DFT results

Compound	Space group	System	Functional	Result
Ba2SrTi3O9	Cmmm	[100] axis strained uniaxially by -0.8%	SevenNet-l3i5 (machine-learned potential)	energy relative to the unstrained cell 0.653 meV/atom; uniaxial stress, positive in tension -2.047 GPa
Zr2GeSiO8	I-4	[001] axis strained uniaxially by -3.6%	MACE-MPA-0 (machine-learned potential)	energy relative to the unstrained cell 10.03 meV/atom; uniaxial stress, positive in tension -8.563 GPa
SnGe3Se4	Cm	+6.75% shear deformation between [001] and [010]	DFT-PBEsol	energy relative to the unstrained cell 20.00 meV/atom; shear stress 4.301 GPa
KNbO3	Pm-3m	-2% biaxial strain parallel to (001)	DFT-PBE	energy relative to the unstrained cell 14.92 meV/atom; mean in-plane stress, positive in tension -9.651 GPa